Simulation summary

compound & method & result \\
\hline
film of ZnGeN2(010) on SiO2(101) (P41212) & r2SCAN+rVV10 with HSE06 band edges & conduction-band offset (ZnGeN2 minus SiO2) -2.74 eV \\
R-3m Bi2Te3(0001) on Fd-3m C(111) & r2SCAN+rVV10 with HSE06 band edges & conduction-band offset (Bi2Te3 minus C) -4.05 eV \\
film of AlPO4(0001) on trigonal SiO2(10-10), lattice match 2 & r2SCAN+rVV10 with HSE06 band edges & conduction-band offset (AlPO4 minus SiO2) 0.749 eV \\